Computed values

r2SCAN+D3(BJ) run on HfSn4S8Se2 (C2/m), -1.5% biaxial strain parallel to (001) finished: longest distance from Se to its first shell of neighbours = 2.689 Å, strain normal to the (001) plane = 1.528 %